Calculated properties

According to r2SCAN+rVV10, Cd1 Hg2 Te3 (Cmc2_1) has a formation energy per atom of -0.27 eV per atom.
According to r²SCAN, Al5 As4 In2 P3 (R3m) has a formation energy per atom of -0.56 eV per atom.
At the PET-OMat-S (machine-learned potential) level, Cr2Ru3Ir3 (Fmmm) shows a V/N of 13.6 Å^3/atom.
According to PBEsol, MgCdZn2Se4 (I-42m) has a hole eff. mass (directional harmonic avg.) of 0.281 m_e, a shear modulus (VRH average) of 20.35 GPa, a Young's modulus (Voigt–Reuss–Hill average) of 54.52 GPa, a C11 of 71.29 GPa, a C12 of 47.91 GPa and a C13 of 48.36 GPa.
According to HISS, Ba1 Ca2 I6 (R-3m) has a calculated direct band gap of 4.880 eV.
According to r²SCAN, ordered LaTa0.5Nb1.5Ir2 (C222) has a V/N of 21.3 Å^3/atom.
At the HSE06 level, ordered Mg0.25Cd0.25Zn0.5S (R3m) (-3.6% uniaxial strain along [11-20], other dimensions held) shows a calculated band gap Eg of 2.77 eV.
According to HSE06, Co1 Ir1 W2 (I4/mmm) has a C13 of 213.7 GPa, a C33 of 596.4 GPa, a C44 of 211.0 GPa, a VRH Poisson's ratio of 0.274, a polycrystalline longitudinal elastic wave velocity vl of 5.594 km s⁻¹ and a shear sound speed (polycrystalline) of 3.122 km s⁻¹.
According to PBEsol, YNiC2 (Amm2) (remark: without LO-TO splitting) has a highest Γ-point phonon frequency of 1358 cm⁻¹.
According to vdW-DF3-opt2, Ru3 Ti4 W1 (P4/mmm) has a density of states within about 0.2 eV of the Fermi energy of 0.556 states/eV per atom.
According to PBEsol, C2 Mo4 P1 Zn1 (P-6m2) has an electron-phonon resistivity at 300 K of 38.3 μΩ-cm.
At the HSE06+D3(BJ) level, ordered In2Se2.5S0.5 (Cm) (+2.4% uniaxial strain along [010], other dimensions held) shows a calculated band gap Eg of 1.06 eV.
At the HSE12s level, Au3 Ba1 Si1 (R3m) shows a V/N of 23.4 Å^3/atom.
According to PET-OMat-S (machine-learned potential), Co1 Ge1 Ti1 (P-6m2) has a highest Gamma-point phonon wavenumber of the calculated cell of 299.8 cm⁻¹.
At the PET-OMAD-S (machine-learned potential) level, Ag1 S4 Sc1 Sn1 (Imma) shows a V/N of 21.6 Å^3/atom.
According to r²SCAN, Cu1 Ga1 Ni1 Sr1 (R3m) has an electron-phonon resistivity at 300 K of 11.5 μΩ-cm.
At the PET-OMAD-S (machine-learned potential) level, Au7 Pt1 (Fm-3m) (remark: without LO-TO splitting) shows a highest Γ-point phonon frequency of 159 cm⁻¹.
According to HSE06, niobium nitride (I4_1md) (+2.4% biaxial strain in the (001) plane, other dimensions held) has a calculated band gap Eg of 0.90 eV. Experimentally, unstrained NbN (phase not stated) has a band gap of 0 eV (a metal, no gap).
At the PBEsol level, ordered Rb2Sr2As0.5P0.5Bi (I4mm) (on the lattice of Cs4Sr4AsPBi2) (remark: without LO-TO splitting) shows a highest Γ-point phonon frequency of 183 cm⁻¹.
According to LDA, Ga1 N1 Zr2 (Cm) has a calculated band gap Eg of 0.00 eV.
According to r2SCAN+D3(BJ), indium antimonide (P4/nmm) (on the lattice of InBi) has a frequency of the lowest Γ-point optical mode (negative values denote imaginary frequencies) of 43.48 cm⁻¹.
According to HISS, Sc2MnNbO7 (Cm) has a magnetic moment of 0.36 μB/atom.
At the r²SCAN level, TiAg2Sb (P4/mmm) shows an electron-phonon resistivity at 300 K of 24.8 μΩ-cm.
According to PBEsol, ordered Sn0.375Ge0.625 (R3m) has a density of states within about 0.2 eV of the Fermi energy of 0.119 states/eV per atom.
According to HLE16, ordered Cs0.25K0.25Li0.5Cl (Cmmm) (remark: doubtful) has a hole eff. mass (directional harmonic avg.) of 2.349 m_e.
At the LDA level, I4 Pb1 Tl2 (C2/m) (remark: doubtful: it includes the strain energy of another functional's geometry) shows a formation energy per atom of -0.81 eV per atom.
At the r²SCAN level, BaAuSi2Ge (I4mm) shows a ρλ product along [001] of 77.49 10⁻¹⁶ Ω m².
At the PBEsol level, Ta2GaC MAX phase (P6_3/mmc) (remark: without LO-TO splitting) shows a highest Γ-point phonon frequency of 686 cm⁻¹.
At the r²SCAN level, PNO (I212121) (+2% biaxial strain in the (010) plane, other dimensions held) shows a mean distance to the closest neighbouring atom of 1.572 angstrom, a shortest O–neighbor distance in the first coordination shell of 1.599 angstrom and a maximum distance from O to its first-shell neighbors of 1.599 angstrom.
According to PBEsol, N1 Nb1 Ti1 (P31m) has a bulk modulus of 247 GPa.
At the rev-vdW-DF2 level, B4 Co2 La1 Ru2 Y1 (C222) (+1.5% uniaxial strain along [100], other dimensions held) shows a density of states within about 0.2 eV of the Fermi energy of 0.272 states/eV per atom, a strain energy per atom of 3.017 meV per atom and a σ_uniaxial (tensile > 0) of 4.704 GPa.
According to AFQMC, CsCl-type SrTe (Pm-3m) has an atomisation energy per atom of 3.759 eV per atom. Experiment gives SrTe (Fm-3m) a cohesive energy of 165 kcal/mol.